Relaxed structures from a DFT study of a Si vacancy near the interface of SiO2 on Si(111)

They can include metastable forms and reference structures, such as a clean host or a free molecule. Learned potentials proposed many of the starting structures, and made any amorphous part.

A periodic cell (H6O85Si181, net moment 2 μB), relaxed in HSE06:
272
Lattice="11.5491 0 0 0 13.3358 0 -0.2515 0.7446 30.4363" pbc="T T T"
Si 9.4 3.591 0.543
Si 7.541 0.186 0.678
Si 11.373 0.244 0.707
Si 3.701 6.883 0.748
Si 11.525 6.856 0.738
Si 1.797 10.221 0.707
Si 9.535 10.225 0.688
Si 5.559 10.319 0.693
Si 3.706 0.361 0.902
Si 1.862 3.425 0.871
Si 7.543 6.793 0.863
Si 5.43 3.469 1.123
Si 7.519 2.432 1.449
Si 11.322 2.487 1.414
Si 7.531 9.124 1.353
Si 1.781 12.461 1.432
Si 1.843 5.699 1.538
Si 9.551 5.766 1.482
Si 3.71 9.118 1.505
Si 11.443 9.094 1.489
Si 9.475 12.441 1.485
Si 5.621 12.495 1.55
Si 5.582 5.756 1.628
Si 3.531 2.349 2.127
Si 11.292 2.549 3.748
Si 7.554 2.452 3.819
Si 9.551 5.784 3.834
Si 7.584 9.135 3.753
Si 11.457 9.109 3.833
Si 1.837 12.395 3.778
Si 9.525 12.463 3.833
Si 1.861 5.762 3.889
Si 3.762 9.127 3.854
Si 5.676 12.489 3.894
Si 5.638 5.775 3.95
Si 3.477 2.301 4.5
Si 9.486 1.355 4.61
Si 7.619 4.679 4.611
Si 11.466 4.694 4.649
Si 1.841 8.01 4.621
Si 5.688 8.027 4.644
Si 9.51 8.026 4.588
Si 7.608 11.344 4.612
Si 11.461 11.348 4.59
Si 3.758 11.358 4.632
Si 5.647 1.353 4.734
Si 3.732 4.648 4.787
Si 2.146 1.523 6.668
Si 9.642 1.397 6.946
Si -0.021 11.412 6.93
Si -0.024 4.714 6.99
Si 7.676 4.729 6.964
Si 1.884 8.055 6.969
Si 5.749 8.088 6.992
Si 9.582 8.064 6.955
Si 3.807 11.401 6.986
Si 7.674 11.377 6.967
Si 5.842 1.37 7.05
Si 3.833 4.788 7.092
Si 0.122 0.356 7.546
Si 3.869 0.303 7.748
Si 9.593 3.614 7.746
Si -0.04 6.948 7.747
Si 1.874 10.279 7.741
Si 9.608 10.293 7.75
Si 7.756 0.25 7.777
Si 1.921 3.621 7.751
Si 5.769 3.618 7.772
Si 3.824 7.006 7.795
Si 7.663 6.955 7.767
Si 5.741 10.303 7.771
Si 0.03 0.307 9.979
Si 3.827 0.294 10.118
Si 7.704 0.26 10.115
Si 1.903 3.601 10.102
Si 5.783 3.619 10.108
Si 9.599 3.62 10.091
Si -0.022 6.952 10.104
Si 3.823 6.964 10.13
Si 7.668 6.957 10.128
Si 1.871 10.267 10.092
Si 5.746 10.292 10.123
Si 9.608 10.291 10.109
Si -0.034 2.498 10.849
Si 1.891 12.49 10.848
Si 3.849 2.534 10.875
Si 7.697 2.483 10.879
Si 1.904 5.83 10.886
Si 5.737 5.832 10.906
Si 9.604 5.846 10.876
Si -0.045 9.159 10.931
Si 3.805 9.186 10.878
Si 7.681 9.191 10.901
Si 5.76 12.511 10.905
Si 9.64 12.523 10.876
Si -0.04 2.495 13.196
Si 7.705 2.478 13.223
Si 3.858 2.558 13.22
Si 1.912 5.827 13.249
Si 9.618 5.85 13.222
Si 3.797 9.176 13.211
Si 1.869 12.467 13.199
Si 5.726 5.815 13.261
Si -0.063 9.148 13.307
Si 7.681 9.187 13.258
Si 5.745 12.51 13.271
Si 9.577 12.516 13.27
Si 1.925 1.389 13.822
Si 7.7 4.712 13.925
Si 5.734 8.066 13.929
Si 5.756 1.42 14.008
Si -0.019 4.712 13.999
Si 1.899 8.047 14.032
Si -0.075 11.388 14.047
Si 3.805 11.382 14.006
Si 9.616 1.401 14.091
Si 9.546 8.031 14.125
Si 7.643 11.386 14.131
Si 3.803 4.744 14.164
Si 1.958 1.36 16.104
Si 7.718 4.673 16.238
Si 5.717 8.054 16.243
Si 0.005 4.721 16.348
Si 5.746 1.426 16.351
Si 1.901 8.048 16.385
Si 3.759 11.361 16.355
Si 11.396 11.377 16.406
Si 9.634 1.418 16.485
Si 9.497 7.962 16.523
Si 3.795 4.746 16.606
Si 7.572 11.351 16.557
Si 0.098 13.636 17.042
Si 3.826 13.6 17.013
Si 1.838 3.462 17.134
Si 5.822 3.657 17.141
Si 7.464 6.801 17.149
Si 1.785 10.286 17.079
Si 9.639 3.688 17.218
Si -0.018 6.935 17.153
Si 5.58 10.167 17.247
Si 7.638 13.652 17.154
Si 3.873 7.064 17.28
Si 9.499 10.189 17.29
H 3.772 13.641 18.491
O 0.573 0.47 18.62
O 1.547 3.006 18.711
O 6.149 3.891 18.75
O 6.914 6.479 18.695
O 1.664 10.314 18.71
O 7.455 0.514 18.78
O 9.748 3.916 18.856
O 4.157 7.454 18.881
O 5.279 9.854 18.861
O 9.52 10.015 18.94
Si 1.22 1.644 19.528
Si 0.199 6.819 19.483
Si 6.57 5.185 19.64
Si 4.568 8.733 19.827
H 1.244 5.839 19.854
O 10.292 6.267 20.032
O 0.638 8.282 20.086
Si 1.641 9.564 20.132
Si 9.54 4.826 20.192
O 7.958 11.703 20.167
Si 8.037 13.31 20.169
O 2.562 1.112 20.252
O 9.56 13.79 20.334
O 7.948 4.928 20.438
Si 8.898 10.408 20.378
O 3.174 9.206 20.493
O 0.149 1.906 20.701
O 5.323 5.368 20.673
O 8.003 9.246 21.045
O 5.557 8.478 21.106
O 1.137 10.635 21.219
O 7.221 0.574 21.393
Si 10.667 0.888 21.417
O 10.074 10.72 21.416
O 10.132 4.147 21.512
O 4.77 1.414 21.552
Si 3.173 1.477 21.693
O -0.123 12.894 21.915
Si 6.729 9.134 22.037
Si -0.099 11.284 22.008
O 2.699 2.964 22.135
Si 5.187 5.491 22.283
Si 6.031 0.889 22.397
O 10.044 1.764 22.634
O 1.396 6.807 22.578
O 6.305 10.58 22.617
O 6.638 6.055 22.686
O 3.943 6.428 22.769
O 2.656 13.779 22.834
Si 10.425 3.334 22.86
H 0.605 7.203 22.942
O 5.104 4.084 23.075
O 5.598 12.939 23.234
O 0.409 3.456 23.256
O 7.13 8.365 23.425
O 6.542 1.974 23.462
Si 1.973 3.39 23.525
O 0.013 10.835 23.542
Si 2.548 6.336 23.615
Si 6.033 11.543 23.875
Si 7.03 6.864 24.01
O 9.647 3.972 24.106
O 2.444 4.804 24.081
Si 5.946 3.271 24.185
Si 2.263 0.698 24.39
O 8.421 6.294 24.639
O 0.749 13.575 24.643
O 2.322 2.286 24.651
O 7.188 4.047 24.831
O 4.798 11.054 24.785
O 7.311 11.731 24.866
H 9.845 13.147 24.929
O 2.337 7.149 25.011
Si 0.7 10.583 24.968
O 2.281 10.871 24.968
Si 8.623 4.726 25.066
O 5.801 6.613 25.056
O 0.552 9.025 25.313
O 3.297 13.243 25.344
O 4.962 2.909 25.413
Si 3.533 11.66 25.581
Si 11.12 13.082 25.639
O -0.017 11.556 26.041
Si 1.431 7.925 26.101
Si 7.498 11.925 26.466
O 9.086 4.603 26.61
Si 5.72 6.285 26.645
O 11.047 0.667 26.948
O 8.903 11.261 26.921
O 7.438 13.482 26.881
Si 5.068 3.285 26.982
O 0.298 7.115 26.956
O 5.788 4.734 27.08
O 7.015 7.066 27.165
O 2.419 8.562 27.215
O 6.333 11.16 27.248
O 3.75 11.447 27.173
O 4.341 6.819 27.252
O 5.915 2.145 27.733
O 3.639 3.347 27.71
O 8.495 2.333 27.756
O 10.6 9.346 27.824
O 10.912 3.154 27.889
Si 9.378 3.664 27.896
Si 7.274 1.326 27.969
Si 4.981 10.819 28.021
Si -0.022 1.668 28.1
O 1.576 1.818 28.069
O 9.435 7.025 28.119
Si 10.875 7.757 28.089
Si 3.708 8.056 28.05
O 4.807 9.224 28.113
Si 9.285 10.251 28.122
Si 7.942 7.609 28.33
O 8.053 9.217 28.33
Si 2.706 2.677 28.833
O 9.07 4.38 29.32
O 7.279 0.752 29.474
O 11.044 1.028 29.5
O -0.016 7.566 29.546
O 3.335 7.6 29.542
O 9.453 11.095 29.484
O 5.067 11.382 29.523
O 2.019 3.846 29.733
O 7.228 7.173 29.694
H 1.566 10.914 29.652
O 3.53 1.64 29.774
H 4.836 4.134 30.111

A periodic cell (H6O85Si181, charge -1, net moment 1 μB), relaxed in HSE06:
272
Lattice="11.5491 0 0 0 13.3358 0 -0.2515 0.7446 30.4363" pbc="T T T"
Si 9.405 3.572 0.568
Si 7.525 0.182 0.693
Si 11.363 0.243 0.697
Si 1.774 10.24 0.728
Si 9.519 10.223 0.7
Si 5.542 10.319 0.712
Si 11.516 6.848 0.751
Si 3.686 6.886 0.765
Si 3.671 0.351 0.922
Si 1.835 3.406 0.886
Si 7.536 6.787 0.877
Si 5.409 3.462 1.144
Si 7.517 9.12 1.364
Si 7.507 2.433 1.457
Si 11.31 2.461 1.463
Si 1.835 5.687 1.549
Si 9.544 5.752 1.494
Si 3.685 9.125 1.517
Si 11.429 9.088 1.495
Si 9.463 12.442 1.494
Si 1.744 12.467 1.481
Si 5.57 5.754 1.636
Si 5.599 12.499 1.564
Si 3.508 2.341 2.154
Si -0.004 2.291 3.808
Si 7.574 2.456 3.826
Si 9.592 5.74 3.848
Si 7.579 9.125 3.765
Si 11.445 9.123 3.839
Si 9.493 12.462 3.845
Si 1.715 12.705 3.835
Si 1.845 5.74 3.903
Si 3.721 9.188 3.867
Si 5.631 12.49 3.911
Si 5.637 5.802 3.958
Si 3.491 2.312 4.527
Si 9.528 1.372 4.574
Si 11.491 4.55 4.609
Si 7.622 4.69 4.604
Si 1.825 8.004 4.612
Si 9.518 8.002 4.582
Si 5.657 8.061 4.639
Si 7.575 11.342 4.605
Si 11.466 11.374 4.555
Si 3.628 11.457 4.599
Si 5.663 1.367 4.732
Si 3.744 4.661 4.786
Si 2.177 1.546 6.645
Si 9.65 1.398 6.917
Si 9.584 8.068 6.948
Si -0.027 11.427 6.901
Si 5.849 1.373 7.05
Si -0.012 4.702 6.956
Si 7.682 4.734 6.959
Si 1.878 8.065 6.961
Si 5.745 8.102 6.987
Si 3.789 11.424 6.957
Si 7.666 11.382 6.96
Si 3.836 4.799 7.092
Si 0.141 0.372 7.517
Si 9.604 3.613 7.73
Si -0.039 6.939 7.726
Si 1.865 10.294 7.726
Si 9.609 10.302 7.733
Si 3.871 0.315 7.752
Si 7.768 0.257 7.766
Si 1.928 3.627 7.754
Si 5.773 3.624 7.766
Si 3.821 7.017 7.79
Si 7.661 6.963 7.755
Si 5.724 10.32 7.753
Si 0.035 0.316 9.955
Si 3.831 0.3 10.117
Si 7.708 0.265 10.105
Si 1.906 3.611 10.101
Si 5.785 3.625 10.102
Si 9.602 3.624 10.076
Si -0.023 6.952 10.087
Si 3.821 6.973 10.125
Si 7.666 6.965 10.118
Si 1.867 10.276 10.078
Si 5.739 10.303 10.108
Si 9.607 10.298 10.094
Si -0.032 2.502 10.84
Si 1.891 12.498 10.839
Si 3.851 2.541 10.873
Si 7.701 2.489 10.87
Si 1.903 5.837 10.883
Si 5.736 5.839 10.899
Si 9.603 5.851 10.865
Si -0.048 9.162 10.915
Si 3.801 9.196 10.87
Si 7.677 9.201 10.886
Si 5.764 12.518 10.9
Si 9.648 12.53 10.863
Si -0.04 2.501 13.188
Si 7.707 2.484 13.215
Si 3.859 2.564 13.217
Si 1.911 5.835 13.245
Si 9.618 5.856 13.213
Si 3.795 9.184 13.204
Si 7.679 9.194 13.246
Si 1.868 12.474 13.191
Si 5.726 5.822 13.254
Si -0.065 9.153 13.294
Si 5.747 12.516 13.265
Si 9.579 12.522 13.258
Si 1.925 1.395 13.818
Si 7.7 4.718 13.92
Si 5.732 8.074 13.922
Si 5.759 1.426 14.004
Si -0.02 4.718 13.994
Si 1.898 8.055 14.027
Si -0.075 11.393 14.04
Si 3.805 11.39 14.001
Si 9.617 1.406 14.085
Si 9.544 8.038 14.115
Si 7.646 11.392 14.123
Si 3.802 4.751 14.159
Si 1.957 1.365 16.101
Si 7.717 4.679 16.234
Si 5.715 8.06 16.236
Si 5.747 1.432 16.348
Si 0.003 4.726 16.345
Si 1.9 8.055 16.381
Si 3.759 11.367 16.35
Si 11.395 11.382 16.401
Si 9.633 1.423 16.48
Si 9.494 7.97 16.516
Si 7.572 11.356 16.549
Si 3.794 4.752 16.601
Si 0.097 13.641 17.038
Si 3.826 13.606 17.01
Si 1.837 3.468 17.133
Si 5.821 3.662 17.139
Si 7.462 6.807 17.146
Si -0.02 6.941 17.148
Si 1.784 10.292 17.076
Si 9.638 3.693 17.215
Si 5.58 10.172 17.243
Si 7.638 13.656 17.152
Si 3.873 7.07 17.276
Si 9.497 10.195 17.288
H 3.774 13.648 18.489
O 0.569 0.474 18.62
O 1.547 3.009 18.712
O 6.148 3.897 18.75
O 6.911 6.486 18.694
O 1.662 10.319 18.709
O 7.456 0.512 18.78
O 9.746 3.92 18.857
O 4.157 7.46 18.88
O 5.283 9.859 18.861
O 9.511 10.022 18.941
Si 1.218 1.647 19.526
Si 0.2 6.824 19.476
Si 6.568 5.191 19.639
H 1.247 5.845 19.845
Si 4.57 8.738 19.823
O 10.296 6.268 20.034
O 0.64 8.284 20.086
Si 1.642 9.568 20.128
Si 9.538 4.83 20.191
O 7.954 11.708 20.183
Si 8.034 13.315 20.172
O 2.559 1.114 20.253
O 9.558 13.795 20.34
O 7.947 4.937 20.437
Si 8.895 10.411 20.382
O 3.175 9.212 20.491
O 0.149 1.909 20.703
O 5.323 5.372 20.675
O 5.556 8.482 21.106
O 8.003 9.248 21.053
O 1.138 10.638 21.216
O 7.216 0.588 21.392
Si 10.667 0.891 21.42
O 10.075 10.719 21.416
O 10.123 4.147 21.514
O 4.764 1.417 21.556
Si 3.167 1.477 21.695
O -0.125 12.895 21.915
Si 6.727 9.133 22.043
Si -0.098 11.284 22.009
O 2.69 2.962 22.139
Si 5.183 5.489 22.286
Si 6.026 0.892 22.401
O 10.047 1.768 22.638
O 1.393 6.801 22.586
O 6.305 10.578 22.625
O 6.632 6.053 22.694
O 3.938 6.425 22.772
O 2.653 13.776 22.834
Si 10.417 3.34 22.865
H 0.602 7.196 22.953
O 5.101 4.08 23.074
O 5.597 12.936 23.229
O 0.402 3.474 23.257
O 7.123 8.36 23.43
O 6.534 1.972 23.47
Si 1.965 3.39 23.529
O 0.016 10.83 23.54
Si 2.546 6.332 23.624
Si 6.032 11.544 23.882
Si 7.021 6.86 24.021
O 9.634 3.971 24.11
O 2.446 4.799 24.088
Si 5.935 3.27 24.194
Si 2.254 0.691 24.39
O 8.412 6.291 24.647
O 0.742 13.559 24.633
O 2.304 2.28 24.65
O 7.177 4.046 24.837
O 4.793 11.057 24.786
O 7.307 11.736 24.872
H 9.841 13.131 24.92
O 2.332 7.142 25.019
Si 0.698 10.577 24.97
O 2.279 10.868 24.971
Si 8.613 4.723 25.08
O 5.79 6.61 25.065
O 0.551 9.018 25.309
O 3.291 13.241 25.344
O 4.943 2.909 25.414
Si 3.529 11.658 25.589
Si 11.113 13.074 25.636
O -0.023 11.548 26.039
Si 1.425 7.922 26.11
Si 7.495 11.928 26.476
O 9.077 4.6 26.619
Si 5.707 6.279 26.657
O 11.041 0.669 26.933
O 8.898 11.257 26.924
O 7.439 13.483 26.887
Si 5.047 3.275 26.99
O 0.29 7.114 26.961
O 5.766 4.725 27.081
O 7.009 7.046 27.174
O 2.415 8.562 27.218
O 6.324 11.165 27.25
O 3.746 11.449 27.178
O 4.33 6.818 27.261
O 5.901 2.133 27.725
O 3.62 3.331 27.717
O 8.478 2.339 27.761
O 10.591 9.342 27.826
O 10.904 3.147 27.873
Si 9.373 3.661 27.912
Si 7.264 1.324 27.982
Si 4.977 10.82 28.032
Si -0.035 1.661 28.102
O 1.563 1.807 28.076
O 9.429 7.021 28.118
Si 10.868 7.754 28.101
Si 3.701 8.058 28.062
O 4.804 9.223 28.102
Si 9.275 10.245 28.129
Si 7.936 7.601 28.338
O 8.041 9.209 28.313
Si 2.689 2.666 28.852
O 9.081 4.372 29.336
O 7.26 0.752 29.482
O 11.009 1.014 29.485
O 9.432 11.085 29.489
O 5.062 11.374 29.532
O -0.023 7.561 29.553
O 3.33 7.612 29.552
O 2.003 3.839 29.742
O 7.226 7.173 29.702
H 1.543 10.937 29.671
O 3.513 1.631 29.788
H 4.812 4.134 30.131

A periodic cell (H6O85Si181, charge -2), relaxed in HSE06:
272
Lattice="11.5491 0 0 0 13.3358 0 -0.2515 0.7446 30.4363" pbc="T T T"
Si 9.453 3.636 0.572
Si 7.559 0.227 0.713
Si 9.549 10.286 0.709
Si 5.56 10.375 0.727
Si 11.421 0.333 0.816
Si -0.004 6.923 0.758
Si 3.697 6.955 0.769
Si 1.857 3.459 0.883
Si 7.562 6.861 0.866
Si 1.798 10.429 0.93
Si 3.699 0.43 0.988
Si 5.476 3.549 1.077
Si 7.551 2.492 1.442
Si 7.542 9.186 1.369
Si 11.332 2.556 1.527
Si 1.853 5.741 1.544
Si 9.563 5.824 1.488
Si 3.702 9.189 1.543
Si 11.457 9.162 1.522
Si 9.504 12.497 1.519
Si 5.6 5.83 1.617
Si 5.622 12.552 1.584
Si 1.781 12.648 1.801
Si 3.598 2.465 2.108
Si 7.619 2.465 3.814
Si 9.581 5.813 3.844
Si 7.595 9.185 3.773
Si 0.075 2.387 3.874
Si 1.844 5.767 3.9
Si 5.673 5.833 3.94
Si 3.759 9.164 3.887
Si 11.459 9.15 3.865
Si 5.649 12.521 3.934
Si 9.541 12.508 3.874
Si 1.805 12.741 4.232
Si 3.559 2.406 4.452
Si 9.583 1.429 4.567
Si 11.451 4.624 4.596
Si 7.637 4.7 4.587
Si 1.836 8.014 4.619
Si 9.512 8.05 4.593
Si 5.699 8.069 4.644
Si 7.603 11.391 4.616
Si 11.476 11.376 4.632
Si 5.687 1.416 4.705
Si 3.708 11.389 4.671
Si 3.775 4.719 4.752
Si 2.093 1.276 6.229
Si 9.632 1.353 6.916
Si -0.011 4.665 6.94
Si 7.67 4.688 6.947
Si 5.803 1.337 7.025
Si 1.868 8.03 6.969
Si 5.738 8.044 6.994
Si 9.566 8.027 6.96
Si 3.821 11.35 7.01
Si 7.655 11.354 6.974
Si 11.474 11.367 6.969
Si 3.79 4.73 7.065
Si 0.11 0.311 7.524
Si 3.789 0.281 7.644
Si 1.901 3.423 7.573
Si 5.746 3.586 7.739
Si 9.598 3.575 7.711
Si -0.049 6.894 7.723
Si 1.855 10.252 7.736
Si 7.729 0.239 7.753
Si 7.651 6.907 7.755
Si 3.801 6.951 7.777
Si 9.573 10.243 7.766
Si 5.739 10.251 7.784
Si -0.008 0.269 9.947
Si 3.784 0.271 10.034
Si 1.882 3.536 9.964
Si 5.76 3.585 10.077
Si 9.586 3.586 10.059
Si -0.037 6.914 10.08
Si 3.802 6.927 10.112
Si 7.651 6.921 10.117
Si 1.852 10.236 10.084
Si 5.733 10.256 10.127
Si 9.581 10.254 10.118
Si 7.679 13.567 10.091
Si -0.042 2.463 10.807
Si 3.814 2.5 10.823
Si 1.884 5.758 10.825
Si 1.864 12.467 10.818
Si 7.679 2.456 10.852
Si 5.716 5.795 10.886
Si 9.589 5.81 10.859
Si -0.063 9.12 10.918
Si 3.784 9.149 10.866
Si 7.661 9.151 10.907
Si 5.719 12.493 10.861
Si 9.614 12.493 10.865
Si -0.055 2.468 13.159
Si 3.834 2.527 13.175
Si 7.687 2.45 13.198
Si 1.894 5.782 13.2
Si 5.708 5.783 13.242
Si 9.601 5.82 13.208
Si 3.778 9.143 13.198
Si 1.849 12.44 13.17
Si 5.716 12.486 13.233
Si -0.08 9.114 13.294
Si 7.662 9.152 13.259
Si 9.551 12.484 13.254
Si 1.906 1.36 13.8
Si 7.682 4.682 13.913
Si 5.712 8.031 13.924
Si 5.733 1.395 13.979
Si -0.034 4.679 13.978
Si 1.882 8.002 14.007
Si -0.095 11.36 14.027
Si 3.782 11.354 13.984
Si 9.601 1.374 14.066
Si 3.782 4.709 14.134
Si 9.53 8 14.122
Si 7.614 11.361 14.109
Si 1.942 1.336 16.083
Si 7.702 4.648 16.23
Si 5.701 8.026 16.238
Si 5.729 1.403 16.327
Si -0.009 4.693 16.33
Si 3.743 11.335 16.334
Si 1.889 8.016 16.364
Si 11.381 11.353 16.388
Si 9.62 1.393 16.464
Si 9.481 7.941 16.524
Si 7.549 11.329 16.536
Si 3.78 4.722 16.581
Si 0.085 13.612 17.028
Si 3.809 13.575 16.995
Si 1.827 3.438 17.117
Si 5.803 3.632 17.13
Si 7.449 6.776 17.149
Si -0.03 6.907 17.142
Si 1.77 10.257 17.057
Si 7.621 13.628 17.136
Si 9.626 3.662 17.205
Si 5.561 10.142 17.237
Si 3.859 7.037 17.276
Si 9.479 10.176 17.282
H 3.755 13.617 18.475
O 0.561 13.782 18.612
O 1.546 2.982 18.701
O 6.116 3.867 18.747
O 6.897 6.451 18.7
O 1.657 10.28 18.693
O 7.441 0.488 18.767
O 9.739 3.888 18.849
O 4.143 7.428 18.885
O 5.261 9.833 18.858
O 9.492 10.037 18.941
Si 1.21 1.622 19.514
Si 0.179 6.797 19.47
Si 6.551 5.153 19.636
Si 4.553 8.713 19.822
H 1.217 5.82 19.868
O 10.268 6.246 20.021
O 0.616 8.261 20.079
Si 1.626 9.539 20.115
Si 9.525 4.801 20.179
O 7.928 11.705 20.214
Si 8.017 13.311 20.166
O 2.544 1.09 20.257
O 9.548 13.774 20.325
O 7.932 4.888 20.43
Si 8.878 10.41 20.385
O 3.156 9.182 20.492
O 0.136 1.895 20.686
O 5.318 5.336 20.689
O 7.992 9.237 21.045
O 5.543 8.471 21.11
O 1.118 10.619 21.196
O 7.21 0.621 21.377
Si 10.656 0.877 21.403
O 10.059 10.712 21.424
O 10.121 4.133 21.506
O 4.749 1.413 21.56
Si 3.151 1.472 21.694
O -0.129 12.886 21.903
Si 6.722 9.116 22.042
Si -0.105 11.275 21.998
O 2.686 2.967 22.119
Si 5.188 5.469 22.298
Si 6.019 0.893 22.395
O 10.029 1.749 22.62
O 1.416 6.878 22.592
O 6.311 10.556 22.644
O 6.642 6.025 22.698
O 3.952 6.422 22.777
O 2.629 13.788 22.846
Si 10.41 3.318 22.853
H 0.653 7.317 22.968
O 5.092 4.073 23.108
O 0.397 3.427 23.245
O 5.602 12.918 23.198
O 7.134 8.335 23.42
O 6.513 1.958 23.487
Si 1.962 3.395 23.51
O 0.029 10.838 23.532
Si 2.554 6.356 23.62
Si 6.043 11.544 23.885
Si 7.034 6.839 24.021
O 9.639 3.952 24.102
O 2.406 4.819 24.051
Si 5.937 3.26 24.222
Si 2.265 0.717 24.411
O 2.337 2.309 24.642
O 8.427 6.271 24.644
O 0.754 13.605 24.701
O 7.195 4.026 24.849
O 4.806 11.068 24.796
O 7.316 11.765 24.873
O 2.361 7.143 25.03
Si 0.715 10.593 24.962
O 2.29 10.91 24.963
H 9.86 13.187 24.979
Si 8.632 4.706 25.086
O 5.807 6.6 25.069
O 0.592 9.029 25.286
O 3.321 13.268 25.342
O 4.96 2.914 25.455
Si 3.545 11.683 25.595
Si 11.129 13.091 25.698
O -0.016 11.548 26.035
Si 1.457 7.942 26.111
Si 7.509 11.97 26.478
O 9.12 4.589 26.615
Si 5.736 6.295 26.669
O 8.916 11.308 26.924
O 7.455 13.527 26.882
Si 5.076 3.295 27.029
O 0.318 7.153 26.968
O 11.059 13.956 27.04
O 5.803 4.744 27.097
O 7.041 7.073 27.159
O 2.454 8.595 27.201
O 3.755 11.473 27.182
O 4.362 6.841 27.274
O 6.335 11.218 27.255
O 5.921 2.152 27.767
O 8.494 2.362 27.799
O 3.658 3.365 27.762
O 10.612 9.388 27.805
O 10.922 3.125 27.909
Si 9.405 3.674 27.933
Si 7.286 1.341 28.01
O 1.607 1.845 28.016
Si 4.993 10.855 28.04
O 9.454 7.065 28.107
Si 10.891 7.804 28.102
Si 3.734 8.093 28.062
O 4.841 9.255 28.08
Si 9.297 10.289 28.126
Si 0.019 1.657 28.161
Si 7.96 7.645 28.326
O 8.061 9.253 28.279
Si 2.696 2.685 28.866
O 9.121 4.427 29.331
O 7.291 0.744 29.498
O 9.456 11.117 29.49
O 5.066 11.4 29.539
O 11.186 1.038 29.592
O -0.004 7.633 29.553
O 3.345 7.673 29.55
O 1.987 3.86 29.73
O 7.243 7.237 29.688
O 3.459 1.619 29.817
H 1.569 11.324 29.877
H 4.907 4.223 30.056
